First-principles data

According to r²SCAN, Al₂La₃Y (space group Pmc2₁) has a La 5d electron count per atom (filled states) of 2.3, a band center ε_5d − E_F of occupied La states of -1.44 eV, a La 4f electron count per atom (filled states) of 0.1, a band center ε_4f − E_F of occupied La states of -0.87 eV, an Y 4d electron count per atom (filled states) of 1.9 and a band center ε_4d − E_F of occupied Y states of -1.35 eV.

At the r2SCAN+rVV10 level, La3AsTe2 (space group Immm) shows an ε″ (interband, 3 eV) of 4.6 and an ε″ (interband, 5 eV) of 9.1.